| formula | symmetry | theory | remark | mixing energy relative to In$_2$Ge$_2$O$_7$ and Y$_2$Ge$_2$O$_7$ in the C2/m structure [meV atom⁻¹] |
|---|---|---|---|---|
| YInGe$_2$O$_7$ | C2, #5 | HSE06 | doubtful: it includes the strain energy of another functional's geometry | 0.832 |